DFT results

crystal; space group; theory; result
barium zinc gallium germanide Ba₂Zn₂GaGe; Pmmn; r2SCAN meta-GGA; mean atomic volume 28.3 Å^3/atom
rubidium copper iron fluoride RbCuFeF₆; P1; r²SCAN+U; mean atomic volume 15.4 Å^3/atom
barium scandium fluoride BaSc₂F₈; Fm-3m; DFT-LDA; volumetric mass density 2.27 g/cm^3
MgV2Ga4; I4/mmm; DFT (PBE); mean atomic volume 15.8 Å^3/atom